Sr2Y2LiAgSe6 [Amm2] / r2SCAN0 / calculated energy band gap: 3.26 eV
ordered LiTe0.75S0.25 [P1, triclinic] / r2SCAN+D3(BJ)-ATM / calculated energy band gap: 0.78 eV
Cl [P21/c, monoclinic], external pressure of 4.5 GPa / GW (G0W0 from r2SCAN) / calculated energy band gap: 4.22 eV
rhombohedral Al4C3, +2.25% shear, axes [1-100] and [0001] / r2SCAN / calculated energy band gap: 1.67 eV; vs expt.: unstrained Al4C3 (R-3m): band gap = 2.0 eV (approximate value)
ordered In0.5Ga0.375Al0.125As [P-4m2, tetragonal] / LDA / calculated energy band gap: 0.00 eV
ScIn2N3 [P-3m1, trigonal], under biaxial strain of -0.75% in the (0001) plane / HSE06 / calculated energy band gap: 2.26 eV
Nb2VMn3 [P4/mmm, tetragonal] / GAM / calculated energy band gap: 0.00 eV
TiCuB [P-3m1, trigonal], lattice parameters set to TiAuB values / HSE06 / calculated energy band gap: 0.00 eV
GeVTe3 [R-3, rhombohedral], lattice parameters set to GeCrTe3 values / LDA / calculated energy band gap: 0.00 eV
Ti2AsS2 [C2/m, monoclinic] / r2SCAN+rVV10 / calculated energy band gap: 0.00 eV
Ca3SeC3 [Cmmm, orthorhombic], uniaxial [010] strain of +1.5% / PBEsol / calculated energy band gap: 0.34 eV
BaRh3Ga2 [P6/mmm, hexagonal] / WC / calculated energy band gap: 0.00 eV
CrIr3 [Pm-3m, cubic], uniaxial [111] strain of +3% / HSE06 (remark: doubtful) / calculated energy band gap: 0.00 eV
KAs4O6Cl [P6/mmm, hexagonal] / HSE06 / calculated energy band gap: 4.61 eV
Rb3ClBr2 [P-3m1, trigonal], lattice parameters set to Cs3ClBr2 values / DD-r2SCANH / calculated energy band gap: 7.46 eV
RbSc2Cl7 [Cmmm], -1.5% biaxial strain in the (001) plane / DD-PBE0 / calculated energy band gap: 4.97 eV
Cs2MoO2S2 [C2/c, monoclinic], under biaxial strain of -3.6% in the (001) plane / r2SCAN+D3(BJ) / calculated energy band gap: 2.39 eV
TiPt2S2Se4 [P3m1, trigonal], under biaxial strain of -1% in the (0001) plane / r2SCAN+D3(BJ) / calculated energy band gap: 0.00 eV
LaHf2Cd3In6 [C2/m] / AM05 / calculated energy band gap: 0.00 eV
Zr2Ag3 [P4/nmm, tetragonal], under biaxial strain of +1% in the (100) plane / HSE06 / calculated energy band gap: 0.00 eV
GeSi2 [I41/amd], -2% uniaxial strain along [100] / HSE06 / calculated energy band gap: 0.91 eV
Li3In [Fm-3m, cubic], external pressure of 3 GPa / HSE06 / calculated energy band gap: 0.00 eV
BaCa2Al [P4/mmm, tetragonal] / HSE06 / calculated energy band gap: 0.00 eV
MgGeP2 [I-42d, tetragonal] / HLE17 / calculated energy band gap: 2.10 eV; vs expt.: MgGeP2 (sphalerite, F-43m): band gap = 2.0 eV